First-principles data

Within r2SCAN+D3(BJ), the (1 0 0) surface of NaLiSeO4 (space group I-4) (13.2 Å thick layer) is found to have an ionization potential of 7.78 eV.
A neutral Ga vacancy in Hf5Ga2C3 (space group C2/m) (30-atom cell) was studied in r2SCAN+D3(BJ), where its density of states within about 0.4 eV of the Fermi level equals 0.319 states/eV per atom.